DFT results

With r2SCAN + T-matrix and Boltzmann transport, we obtain for a Ti substitutional on Al in wurtzite AlN (defect charge -1, spin moment 2 μB, concentration 1·10²⁰ cm⁻³, neglecting scattering by free electrons and holes) (remark: this method missed its lab check on dopants that give free carriers; leaves out scattering by the defect's spin or reorientation) a ⟨τph-def⁻¹⟩ at 2 THz (mass difference only) of 0.073 ns⁻¹, a ⟨τph-def⁻¹⟩ at 3 THz (mass difference only) of 0.43 ns⁻¹, a ⟨τph-def⁻¹⟩ at 4 THz (mass difference only) of 1.7 ns⁻¹, a ⟨τph-def⁻¹⟩ at 6 THz (mass difference only) of 21 ns⁻¹, a ⟨τph-def⁻¹⟩ at 8 THz (mass difference only) of 42 ns⁻¹ and a ⟨τph-def⁻¹⟩ at 12 THz (mass difference only) of 32 ns⁻¹.
Calculations on La on Zr's site next to Ti on Hf's site in HfZrO4 (Pc) (an ordered alloy, in its lowest form at each charge) with DD-r2SCAN (remark: not checked against measurements) yield a lowest eigenvalue of the elastic dipole tensor in charge state -1, with the Fermi level at the VBM (positive for lattice expansion) of 10.2 eV, an intermediate principal value of the elastic dipole tensor (positive = expansive) for charge state -1, Fermi level at the VBM of 13.0 eV and a largest principal value of the elastic dipole tensor in charge state -1 with the Fermi level at the VBM (positive for lattice expansion) of 19.1 eV.
Calculations on the band of the Ge-H stretch of GeH bonded to Ge and two Si (one mode per cell) at the reacting site before the step O-H* + SiMe3(NMe2) → O-SiMe3* + HNMe2 on Si₀.₅Ge₀.₅(100) in which the dimer Si carries OH and the dimer Ge carries H, alternating sides along the row (computational cell 1.2 nm² in area) with r2SCAN+rVV10 (remark: one random arrangement of the alloy) yield a mean bond length ⟨r⟩ of the stretching bonds of 1.545 Å and a Cartesian interatomic force constant along the bond of 14.6 eV/Å².
With hybrid DFT (HSE06), we obtain for a Ti substitutional on Al in ordered AlSb₀.₅As₀.₅ (P-4m2) (alloy with an ordered atomic arrangement) (remark: this method missed its lab check on levels) an emission linewidth at 300 K for electron capture by the +1 charge state of 0.22 eV.